DFT results

| crystal | space group | theory | result |
|---|---|---|---|
| monoclinic IrCs₂F₇ | C2/c | r²SCAN | electric field gradient V_zz at Ir -70.7 ×10²¹ V/m²; (V_xx − V_yy)/V_zz at the Ir site 0.10 |
| trigonal Ir₂Ni | P3̄m1 | r²SCAN | electric field gradient V_zz at Ni 0.47 ×10²¹ V/m²; magnitude of the Ni quadrupole coupling constant 1.86 MHz; highest NQR transition frequency for Ni 0.928 MHz; electric field gradient V_zz at Ir 2.26 ×10²¹ V/m²; (V_xx − V_yy)/V_zz at the Ir site 0.00 |